{"compound": "Ti5Si3(0001) slab with Si/Ti termination and a NO adsorbate layer", "system": "1.44 nm² cell", "method": "rev-vdW-DF2", "remark": "the surface itself rearranges; at best metastable in rev-vdW-DF2; the program warned about an electronic state", "work function Φ at 8.3 nm⁻² [eV]": 5.89, "layer-averaged Bader charge of the adsorbates at a surface density of 8.3 nm⁻² [e]": -1.48}
{"compound": "F-adsorbed Cu(100) (θ = 3.9 F/nm², initially adsorbate-free surface)", "system": "1.01 nm² cell", "method": "RPBE//r2SCAN+rVV10", "remark": "r2SCAN+rVV10 missed its lab check on level shifts", "work function (WF) [eV]": 5.42, "ΔWF vs. unmodified surface [eV]": 1.08}
{"compound": "S-adsorbed Au(100) (θ = 0.7 S/nm², initially adsorbate-free surface)", "system": "1.34 nm² cell", "method": "RPBE//r2SCAN+rVV10", "remark": "r2SCAN+rVV10 missed its lab check on level shifts", "work function (WF) [eV]": 4.93, "ΔWF vs. unmodified surface [eV]": 0.08}
{"compound": "CH adlayer on the Al-terminated Ni2Al3(10-11) surface", "system": "1.21 nm² cell", "method": "rev-vdW-DF2", "remark": "the surface itself rearranges", "work function Φ at 9.9 nm⁻² [eV]": 3.89, "layer-averaged Bader charge of the adsorbates at a surface density of 9.9 nm⁻² [e]": -2.09, "work function Φ at 10.8 nm⁻² [eV]": 3.79, "layer-averaged Bader charge of the adsorbates at a surface density of 10.8 nm⁻² [e]": -2.11}
{"compound": "TaSi2", "space_group": "P6222, no. 180", "system": "suspended (10-10)-oriented film, 0.78 nm in thickness,, 11 atomic layers, both faces Si-terminated and cut 0.66 Å above the next Si layer", "method": "DFT (r2SCAN)", "remark": "this method missed its lab check on elements' work functions", "WF [eV]": 4.50}
{"compound": "NbSi2", "space_group": "P6222, no. 180", "system": "unsupported Ø 1.18 nm nanowire with [2-1-10] axial orientation, made, 36 atoms per repeat, as Nb12Si24", "method": "PBEsol on rescaled r2SCAN geometries", "remark": "this method missed its lab check on elements' work functions; partly reconstructed from the ideal cut", "WF [eV]": 4.20}
{"compound": "BH overlayer on Ir(100)", "system": "1.19 nm² cell", "method": "rev-vdW-DF2", "remark": "at best metastable in rev-vdW-DF2", "work function Φ at 23.5 nm⁻² [eV]": 4.33, "layer-averaged Bader charge of the adsorbates at a surface density of 23.5 nm⁻² [e]": 0.18}
{"compound": "IrSi", "space_group": "Pnma, no. 62", "system": "suspended (101)-oriented film, 1.66 nm in thickness,, 24 atomic layers, both faces Ir-terminated and cut 0.21 Å above the next Si layer", "method": "RPBE on rescaled r2SCAN geometries", "remark": "this method missed its lab check on elements' work functions", "WF [eV]": 4.51}
{"compound": "Al3Hf", "space_group": "I4/mmm, no. 139", "system": "suspended (112)-oriented film, 2.35 nm in thickness,, D022 structure, 10 atomic layers", "method": "RPBE on rescaled r2SCAN geometries", "remark": "this method missed its lab check on elements' work functions", "WF [eV]": 3.91}
{"compound": "Cp adsorbates on Mo5Si3(110) with Si termination", "system": "1.68 nm² cell", "method": "rev-vdW-DF2", "work function Φ at 0.6 nm⁻² [eV]": 4.70, "layer-averaged Bader charge of the adsorbates at a surface density of 0.6 nm⁻² [e]": -1.35, "work function Φ at 1.2 nm⁻² [eV]": 4.54, "layer-averaged Bader charge of the adsorbates at a surface density of 1.2 nm⁻² [e]": -1.37, "work function Φ at 1.8 nm⁻² [eV]": 4.39, "layer-averaged Bader charge of the adsorbates at a surface density of 1.8 nm⁻² [e]": -1.38}
{"compound": "Al2Sc", "space_group": "Fd-3m, no. 227", "system": "suspended (110)-oriented film, 0.62 nm in thickness,, 5 atomic layers, both faces Al-terminated", "method": "DFT (r2SCAN)", "remark": "this method missed its lab check on elements' work functions; magnetic here, unlike the bulk, perhaps spuriously", "WF [eV]": 4.58}
{"compound": "Ru2Al3", "space_group": "I4/mmm, no. 139", "system": "unsupported Ø 0.77 nm nanowire with [110] axial orientation, made, 15 atoms per repeat, as Al9Ru6", "method": "PBEsol on rescaled r2SCAN geometries", "remark": "this method missed its lab check on elements' work functions", "WF [eV]": 4.23}
{"compound": "NbAs", "space_group": "I41md, no. 109", "system": "suspended (112)-oriented film, 1.13 nm in thickness,, 10 atomic layers, unlike faces with the top one Nb-terminated, with 3.2 O atoms/nm² adsorbed in an ordered layer on the top face", "method": "DFT (r2SCAN)", "remark": "this method missed its lab check on elements' work functions; magnetic here, unlike the bulk, perhaps spuriously", "(Φ_top + Φ_bottom)/2 [eV]": 4.58}
{"compound": "overlayer of I adatoms on the Al/Cu-terminated θ-phase CuAl2(101) surface", "system": "1.41 nm² cell", "method": "rev-vdW-DF2", "work function Φ at 0.7 nm⁻² [eV]": 4.63, "layer-averaged Bader charge of the adsorbates at a surface density of 0.7 nm⁻² [e]": -0.58, "work function Φ at 2.1 nm⁻² [eV]": 4.63, "layer-averaged Bader charge of the adsorbates at a surface density of 2.1 nm⁻² [e]": -0.57, "work function Φ at 3.6 nm⁻² [eV]": 4.61, "layer-averaged Bader charge of the adsorbates at a surface density of 3.6 nm⁻² [e]": -0.56}
{"compound": "Cu2Al3", "space_group": "P-3m1", "system": "free-standing 0.74 nm diameter [2-1-10] nanowire, 12 atoms per repeat, as Al7Cu5", "method": "DFT (r2SCAN)", "remark": "this method missed its lab check on elements' work functions; partly reconstructed from the ideal cut; may not be converged in k-points", "WF [eV]": 4.29}
{"compound": "F-covered RuAl(110) surface with Al/Ru termination (atomic F adlayer)", "system": "1.01 nm² cell", "method": "rev-vdW-DF2", "work function Φ at 1.0 nm⁻² [eV]": 4.98, "layer-averaged Bader charge of the adsorbates at a surface density of 1.0 nm⁻² [e]": -0.92, "work function Φ at 3.9 nm⁻² [eV]": 5.16, "layer-averaged Bader charge of the adsorbates at a surface density of 3.9 nm⁻² [e]": -0.91, "work function Φ at 5.9 nm⁻² [eV]": 5.22, "layer-averaged Bader charge of the adsorbates at a surface density of 5.9 nm⁻² [e]": -0.90}
{"compound": "initially bare Ag(111), after adsorbing 6.9 N per nm²", "system": "0.86 nm² cell", "method": "r2SCAN+rVV10", "remark": "a rebuilt layer, which a real surface needn't reach; this method missed its lab check on level shifts", "work function (WF) [eV]": 6.03, "ΔWF vs. unmodified surface [eV]": 1.53}
{"compound": "TiSi2", "space_group": "Fddd", "system": "free-standing 1.24 nm thick (010) film, with a the shortest axis and c the longest, 18 atomic layers, both faces Si-terminated and cut 0.72 Å above the next Ti layer, with 4.9 N atoms/nm² adsorbed in an ordered layer on the top face", "method": "RPBE on rescaled r2SCAN geometries", "remark": "this method missed its lab check on elements' work functions; partly reconstructed from the ideal cut", "(Φ_top + Φ_bottom)/2 [eV]": 4.92}
{"compound": "N-adsorbed W(110) (θ = 7.1 N/nm², initially adsorbate-free surface)", "system": "0.85 nm² cell", "method": "r2SCAN+rVV10", "remark": "this method missed its lab check on level shifts", "work function (WF) [eV]": 5.37, "ΔWF vs. unmodified surface [eV]": 0.43}
{"compound": "Co", "space_group": "Fm-3m", "system": "free-standing 1.84 nm thick (110) film, 15 atomic layers", "method": "DFT (PBEsol)", "remark": "this method missed its lab check on elements' work functions", "WF [eV]": 4.50}
{"compound": "MoP", "space_group": "P-6m2", "system": "free-standing 1.13 nm thick (11-20) film, 7 atomic layers, with 5.6 Cl atoms/nm² adsorbed in an ordered layer on the top face", "method": "DFT (r2SCAN)", "remark": "this method missed its lab check on elements' work functions; magnetic here, unlike the bulk, perhaps spuriously", "(Φ_top + Φ_bottom)/2 [eV]": 4.73}
{"compound": "TaN", "space_group": "P-6m2, no. 187", "system": "suspended (0001)-oriented film, 1.3 nm in thickness,, 9 atomic layers, both faces Ta-terminated, with 6.7 N atoms/nm² adsorbed in an ordered layer on the top face", "method": "RPBE on rescaled r2SCAN geometries", "remark": "this method missed its lab check on elements' work functions", "(Φ_top + Φ_bottom)/2 [eV]": 5.18}
{"compound": "Mo2N", "space_group": "I41/amd", "system": "free-standing 1.12 nm thick (101) film, 18 atomic layers, both faces Mo-terminated and cut 0.94 Å above the next Mo/N layer", "method": "RPBE on rescaled r2SCAN geometries", "remark": "this method missed its lab check on elements' work functions", "WF [eV]": 3.73}
{"compound": "Al3Zr", "space_group": "I4/mmm, no. 139", "system": "suspended (001)-oriented film, 1.94 nm in thickness,, D023 structure, 13 atomic layers, both faces Al-terminated and cut 2.14 Å above the next Al/Zr layer", "method": "DFT (r2SCAN)", "remark": "this method missed its lab check on elements' work functions", "WF [eV]": 4.20}
{"compound": "F-adsorbed Ru(10-10) (θ = 8.7 F/nm², initially adsorbate-free surface)", "system": "0.92 nm² cell", "method": "r2SCAN+rVV10", "remark": "its electronic state is in doubt; r2SCAN+rVV10's magnetism here may be an artefact; this method missed its lab check on level shifts", "work function (WF) [eV]": 6.58, "ΔWF vs. unmodified surface [eV]": 1.72}
{"compound": "ZrN(100) surface carrying 14.3 adsorbed bromine atoms per nm², with no adsorbates beforehand", "system": "0.84 nm² cell", "method": "rev-vdW-DF2//r2SCAN+rVV10", "remark": "a rebuilt layer, which a real surface needn't reach; its electronic state is in doubt", "work function (WF) [eV]": 5.36, "ΔWF vs. unmodified surface [eV]": 2.64}
{"compound": "Cl-adsorbed Pd(100) (θ = 19.8 Cl/nm², initially adsorbate-free surface)", "system": "1.21 nm² cell", "method": "RPBE//r2SCAN+rVV10", "remark": "a rebuilt layer, which a real surface needn't reach; its electronic state is in doubt; r2SCAN+rVV10 missed its lab check on level shifts; r2SCAN+rVV10's magnetism here may be an artefact", "work function (WF) [eV]": 5.83, "ΔWF vs. unmodified surface [eV]": 0.92}
{"compound": "CoSi2(111) with an Si-Co-Si surface trilayer, originally bare, with an adsorbed Cl density of 8.2 atoms nm⁻²", "system": "1.10 nm² cell", "method": "RPBE//r2SCAN+rVV10", "work function (WF) [eV]": 5.65, "ΔWF vs. unmodified surface [eV]": 0.60}
{"compound": "Nb3Al", "space_group": "Pm-3n, no. 223", "system": "suspended (100)-oriented film, 0.2 nm in thickness,, 1 atomic layer, both faces Al/Nb-terminated", "method": "RPBE on rescaled r2SCAN geometries", "remark": "this method missed its lab check on elements' work functions", "WF [eV]": 4.01}
{"compound": "Re", "space_group": "P63/mmc, no. 194", "system": "unsupported Ø 0.74 nm nanowire with [2-1-10] axial orientation, made, 8 atoms per repeat", "method": "DFT (r2SCAN)", "remark": "this method missed its lab check on elements' work functions; partly reconstructed from the ideal cut", "WF [eV]": 4.61}
{"compound": "Br-adsorbed Rh(111) (θ = 8.0 Br/nm², initially adsorbate-free surface)", "system": "0.75 nm² cell", "method": "r2SCAN+rVV10", "remark": "r2SCAN+rVV10's magnetism here may be an artefact; this method missed its lab check on level shifts", "work function (WF) [eV]": 5.33, "ΔWF vs. unmodified surface [eV]": 0.09}
{"compound": "Nb", "space_group": "Im-3m", "system": "free-standing 1.17 nm thick (110) film, 5 atomic layers, with 6.4 H atoms/nm² adsorbed in an ordered layer on the top face", "method": "PBEsol on rescaled r2SCAN geometries", "remark": "this method missed its lab check on elements' work functions", "(Φ_top + Φ_bottom)/2 [eV]": 4.55}